First-principles data

When a surface Ti atom (bonded to 5 N, and to C of the adsorbate; level with the adsorbate-free surface's top heavy atom) beside the adsorbed product of the step CoCp(CO)2 → Co(C5H5)(CO)* + CO* on bare TiN(100) (coverage 0.86 per nm²) is calculated with RPBE ΔSCF on r²SCAN+rVV10 geometries (remark: its lab check passed, but had no case like this; the product may have lower forms), the XPS chemical shift of Ti 2p3/2 from the substrate component is -0.06 eV.